Simulation summary

crystal, symmetry, case, method, isotropic ¹⁷O hyperfine coupling a [MHz], axial ¹⁷O hyperfine coupling b (A∥ = a + 2b) [MHz], quadrupole coupling eQVzz/h of ¹⁷O [MHz], field-gradient asymmetry η, net spin on the atom (in its Voronoi cell) [electrons], net s spin on the atom (in its PAW sphere) [electrons]
monoclinic hafnium dioxide, P21/c, "Zr–N complex (Zr(Hf)–N(O)), charge +2, spin 1/2, on the O site with 3 Hf at a mean 2.08 Å, about C1 symmetry, nucleus: O with 3 Hf at 2.05 to 2.11 Å, 2.69 Å from the atom with the most spin", hybrid DFT (HSE06), -9.07, -4.95, -0.94, 0.40, 0.028, 0.001